HSE06 gives a (100) slab of Zn4HgS4Se (Imm2) (7.8 Å film) an E_vac − E_VBM of 6.26 eV.
GAM gives a (100) slab of Cu2CsCl2I (P2_1/m) (7.1 Å film) an E_vac − E_VBM of 4.41 eV.
PBEsol predicts that a (10-11) slab of Zr2N2Se (P6_3/mmc) (12.2 Å film) has an E_vac − E_VBM of 5.54 eV.
HISS predicts that the (11-20) surface of PbHfO3 (R-3) (11.0 Å film) has an E_vac − E_VBM of 7.06 eV.
PBEsol gives a thin film exposing the (100) face of Al2BP3 (about 7 Å thick (on the ordered crystal's own axes)) an E_vac − E_VBM of 5.56 eV.
HSE06 predicts that a (100) slab of beta-lead(IV) oxide (P4_2/mnm) (7.5 Å film) has an E_vac − E_VBM of 8.44 eV.
LDA gives a (100) slab of Pb4MgS4Se (Imm2) (4.1 Å film) an E_vac − E_VBM of 4.86 eV.
HSE06 gives a (110) slab of BiNiO4 (I4_1md) (9.5 Å film) an E_vac − E_VBM of 7.83 eV.
r2SCAN+D3(BJ)-ATM predicts that a (11-20) slab of LuLiTe2 (P-3m1) (4.2 Å film) has an E_vac − E_VBM of 5.96 eV.
r2SCAN gives a (010) slab of ZrAuInTe3 (P2_1/m) (4.1 Å film) an E_vac − E_VBM of 5.57 eV.
LDA gives a (11-20) slab of ZnCd3STe3 (R3m) (4.4 Å film) an E_vac − E_VBM of 5.79 eV.
LDA predicts that a 2D sheet of ordered W0.5Mo0.5S2 (Cmm2) (2 layers) has an E_vac − E_VBM of 5.65 eV.
HSEsol predicts that a 2D sheet of ordered GaTe0.5S0.5 (remark: doubtful) has an E_vac − E_VBM of 5.32 eV.
PBEsol gives a (010) slab of AgBaSbSe3 (P2_1/m) (6.3 Å film) an E_vac − E_VBM of 4.44 eV.
rev-vdW-DF2 gives a (10-10) slab of rhombohedral sodium azide (6.3 Å film) an E_vac − E_VBM of 5.30 eV.
HSE06 gives a (11-20) slab of ordered Ga0.5Al0.5P (R-3m) (9.6 Å film) an E_vac − E_VBM of 5.56 eV.
r2SCAN gives neutral V_{Ga} (site 5 of 8) in a sheet of Ga4Te2SeS (32-atom cell) (remark: doubtful) an E_vac − E_VBM of 5.48 eV.
r2SCAN predicts that the (110) surface of Fr2PdH6 (Fm-3m) (9.6 Å film) has an E_vac − E_VBM of 5.17 eV.
r2SCAN predicts that a (010) slab of ordered Mg0.5Cd0.5O (Pmmn) (6.7 Å film) has an E_vac − E_VBM of 5.15 eV.
HSE12 gives a (100) slab of RhAsP (P2_1) (16.2 Å film) an E_vac − E_VBM of 5.55 eV.
HISS predicts that a (110) slab of potassium peroxide (Cmce) (9.6 Å film) has an E_vac − E_VBM of 3.74 eV.
PBEsol predicts that the (110) surface of Ba2Pt3 (Cmce) (4.9 Å film) has an E_vac − E_VBM of 3.21 eV.
r2SCAN gives a (110) slab of β-Sr2GeN2 (4.8 Å film) an E_vac − E_VBM of 2.86 eV.
PBEsol predicts that a (010) slab of gallium monoxide (Immm) (7.9 Å film) has an E_vac − E_VBM of 5.46 eV.
r2SCAN gives a (101) slab of GaBaSbF (P4/nmm) (8.3 Å film) an E_vac − E_VBM of 3.99 eV.
SCAN gives a (110) slab of SrGeV2O8 (C2/m) (9.2 Å film) an E_vac − E_VBM of 8.50 eV.
HSE06 gives the (100) surface of Pd2Te2SeS (P21) (6.1 Å film) (remark: doubtful: this k-mesh is coarse for a metal) an E_vac − E_VBM of 5.28 eV.
LDA gives the (11-20) surface of In2Al2AsSb3 (P3m1) (8.8 Å film) an E_vac − E_VBM of 5.04 eV.
HSE06 predicts that the (11-20) surface of In4AlAs3Sb2 (R3m) (6.5 Å film) has an E_vac − E_VBM of 5.23 eV.
r2SCAN gives the (010) surface of AgCd2GaSe4 (Cm) (4.2 Å film) an E_vac − E_VBM of 5.86 eV.
HSE06@PBE gives a (10-10) slab of Ga6SbAs5 (P31m) (18.2 Å film) an E_vac − E_VBM of 5.07 eV.
rev-vdW-DF2 gives a (010) slab of ordered GeSe0.5Te0.5 (Cm) (10.1 Å film) an E_vac − E_VBM of 5.05 eV.